## Y₂Ni₄SnSi₃ (Amm2)
r2SCAN results
frequency of the lowest Γ-point optical mode (negative values denote imaginary frequencies): 94.68 cm⁻¹